| Compound | System | Functional | Remark | O 1s chemical shift in binding energy, referenced to the average of all O sites in the defect-free film [eV] |
|---|---|---|---|---|
| low-density amorphous InGaZnO4 (5.24 g/cm³) | O atom (of a hydroxyl; neighbours Ga at 1.89 Å (which has 4 O), Zn at 1.97 Å (4 O); H at 0.966 Å; 0.97 Å from the defect) at an O vacancy holding two H (charge +2; as one H on metal and a hydroxyl; the missing O was bonded to 2 Ga and 1 Zn; nearest metals Ga at 1.7 Å, Ga at 1.9 Å, In at 4.0 Å, Ga at 4.0 Å and Zn at 4.2 Å) | r2SCAN ΔSCF | a learned potential made the glass; without the cell's charged background, about 0.2 eV higher per unit of positive charge | 2.33 |